Computed values

Calculations on a (11-20)-oriented B₂AsSb surface (P3m1) (5.3 Å film) with DFT (PBE) yield a WF of 5.3 eV.

With r2SCAN meta-GGA, we obtain for the (010) surface of TaPtAl2 (Pmc21) (17.0 Å film) a WF of 4.1 eV.